We ran B3LYP-D4/C-PCM on the first transition state in the aqueous cleavage of the Ga-N bond of GaCl2(H2O)-NHGa(OH)2(H2O) (a cluster model of GaN) by HF2⁻ (3 further explicit waters, etchant at 1 mol/L, a path on which the metal first binds the new group; at this point: Ga-F forms) and found that its gallium–nitrogen separation along the bond to the leaving group is 1.960 Å, its magnitude of the imaginary wavenumber is 75 1/cm, its r(Ga–F, forming) is 2.670 Å and its angle between the forming bond and the leaving-group bond is 72 degrees.